Within DFT (PBEsol), a film, in (101̄1) orientation, of V₇Co₆ (around 8 Å in thickness) (remark: doubtful: the cells may be in different spin or electronic states, so their differences needn't come from the stated change) is found to have a work function Φ of 4.50 eV. A (112̄0) slab of ordered Mg₀.₂₅Zn₀.₇₅Rh (R3̄m, No. 166) (film 6.4 angstroms in thickness) was studied in HSE06 hybrid DFT, where its work function Φ equals 4.65 eV. Within vdW-DF-cx, a (101) slab of Ir₂Ni (I4/mmm, No. 139) (film 10.4 angstroms in thickness) is found to have a work function Φ of 4.85 eV. Within HISS, the (110) surface of Ge2C (I41/amd) (14.7 Å film) is found to have a work function Φ of 5.21 eV. Within DFT-LDA, a (100) slab of LaSb₂ (P4/nmm, No. 129) (film 9.0 angstroms in thickness) is found to have a work function Φ of 3.44 eV. A (001) slab of Pt₂Ni (I4₁/amd, No. 141) (film 22.8 angstroms in thickness) was studied in vdW-DF-C09, where its work function Φ equals 5.39 eV. Within rMGGAC, a film, in (112̄0) orientation, of LaAuAs (approximately 9 Å thick, indexed in the ordered unit cell, with Ag on the outermost Au sites) is found to have a work function Φ of 3.73 eV. Within TM, a (112̄0) slab of Mg₂InN (R3̄m, No. 166) (film 4.8 angstroms in thickness) is found to have a work function Φ of 4.11 eV.